DFT results

Compound  Symmetry  Theory  Mean distance from Cl to its nearest neighbour [Å]
Cs2SnBr3ClI2  No. 42  DFT-HSE06  2.464
OsHCl6  No. 12  HSE06+D3  2.029
MoOBr3Cl  No. 1  r²SCAN+rVV10  2.303
OsHBr4Cl2  No. 2  HSE06+D3  2.271